## HgGaCl4 (space group No. 2)
PBEsol+D3 results
calculated VBM–CBM gap: 2.83 eV

## C6H6Se4 (space group P21), at 2 GPa
HSE06+D3 results
average volume per atom: 12.6 Å³ per atom

## Eu2Pd2Al (space group Fdd2)
PET-OMat-S (machine-learned potential) results
lowest zone-centre optic mode frequency (negative when imaginary): 59.60 cm-1

## CaWMnP2 (space group I-4m2), +1% uniaxial strain along [100]
PBEsol results
mean density of states in a window of roughly ±0.2 eV centred on EF: 0.650 states/eV per atom
spin polarization near the Fermi level: -2.12 %
maximum atom-resolved spin moment: 2.302 Bohr magnetons
strain energy per atom: 0.554 meV/atom
applied uniaxial stress (σ > 0 for tension): 1.069 GPa

## ordered Mg0.5Zn1.5NiSi (space group No. 156)
PBEsol results
mean density of states in a window of roughly ±0.2 eV centred on EF: 0.317 states/eV per atom

## La3CP (space group No. 63)
r2SCAN-L results
mean density of states in a window of roughly ±0.2 eV centred on EF: 0.917 states/eV per atom

## Rb2TiBr5 (space group P4/mmm)
SevenNet-l3i5 (machine-learned potential) results
c44: 0.86 GPa
Poisson's ratio νH in the Hill approximation: 0.369

## CrMnPt6 (space group P4/mmm), +2% biaxial strain in the (110) plane
r2SCAN results
magnetic moment: 0.96 μB/atom